r²SCAN run on cubic In in #225, mercury at a substitutional site, 1 of 27 replaced finished: ΔE_sub = 0.1 eV
PBEsol run on CuGaS2 in R-3m, neutral Cu vacancy, 28-atom cell, from the pure elements finished: formation energy E_f = 0.1 eV